Simulation summary

Task: estimate the r2SCAN meta-GGA result for monoclinic La2NiSnO6 (P21/c, #14).
Answer: enthalpy of formation -2.71 eV per atom